InGaZnO<sub>4</sub> (amorphous, quench rate = 3 K/ps), O atom (bonded to 3 In and 1 Zn at 1.99 to 2.36 Å), defect-free, melt-quenched sample 3 / r2SCAN (remark: such values missed their lab check; a learned potential made the glass) / ¹⁷O quadrupolar coupling constant C_Q: 3.18 MHz / quadrupolar asymmetry: 0.07